Calculated properties

formula	symmetry	theory	result
SnNb5	Cmmm	r2SCAN	density ρ 8.72 g cm⁻³; E_compound − E_competing phases 28 meV atom⁻¹; cohesive energy 6.03 eV atom⁻¹; N(EF) 0.82 per eV per atom
Zn2AsI	I-42d	r2SCAN+rVV10	density ρ 5.16 g cm⁻³; E_compound − E_competing phases 3 meV atom⁻¹; cohesive energy 2.35 eV atom⁻¹
LaSrN4	C2	r2SCAN	density ρ 5.23 g cm⁻³; E_compound − E_competing phases 23 meV atom⁻¹; cohesive energy 4.97 eV atom⁻¹; N(EF) 0.48 per eV per atom
cesium aluminate	Fd-3m	r2SCAN	density ρ 4.75 g cm⁻³; E_compound − E_competing phases -161 meV atom⁻¹; cohesive energy 5.26 eV atom⁻¹